Calculated properties

| Formula | Space group | System | Functional | Remark | Surface energy [J/m^2] |
|---|---|---|---|---|---|
| Ag2CdSn3Se2S6 | R-3m | (0001) surface | r²SCAN+rVV10 | - | 0.51 |
| Sn3Ta2S4(0001) surface | R-3m | - | vdW-DF3-opt2 | - | 0.45 |
| Sc3S4(100) surface | I4/mmm | - | r²SCAN | - | 0.52 |
| InTiMo2O6 | Amm2 | (100) surface | r²SCAN | - | 0.10 |
| V6TcRh | I4/mmm | (110) surface | r²SCAN | - | 3.29 |
| LaCo2Al9(10-11) surface | P6/mmm | - | r²SCAN | perhaps lowered by a distortion | 0.86 |
| KTiO(OH)3(0001) surface | R-3c | - | r²SCAN | - | 0.27 |
| Ba24BeHf5O36(2-10) surface | P-1 | - | r²SCAN | - | 0.59 |
| Mg3Zr9O2(0001) surface | P321 | - | r²SCAN | - | 1.28 |
| IrPtAlSi3(01-12) surface | R3m | - | r²SCAN | - | 1.18 |
| LiCu5As2S8(110) surface | Pm | - | r²SCAN | - | 0.26 |
| Hf5Ge3B(21-30) surface | P6_3/mcm | - | r²SCAN | - | 1.93 |